Compound; Method; Remark; s.d. over sites of ΔE(hydride → OH next to two trapped electrons) for q = -1 [eV]
interstitial H in amorphous In-Ga-Zn oxide (In:Ga:Zn = 1:4:1); r²SCAN; "a learned potential made the glass; not checked against measurements; some of its traps are shallow in r2SCAN, and may ionise in a larger cell"; 0.51
interstitial H in amorphous InGaZnO4 of low density (5.53 g/cm³); r²SCAN; "a learned potential made the glass; not checked against measurements; some of its traps are shallow in r2SCAN, and may ionise in a larger cell"; 0.30
interstitial H in amorphous In-Ga-Zn oxide (In:Ga:Zn = 1:2:1); DD-PBE0; "a learned potential made the glass; not checked against measurements; some of its traps are shallow in r2SCAN, and may ionise in a larger cell"; 0.35
H interstitial in amorphous In-Ga-O (In:Ga = 2:1); DD-PBE0; "a learned potential made the glass; not checked against measurements; some of its traps are shallow in r2SCAN, and may ionise in a larger cell"; 0.48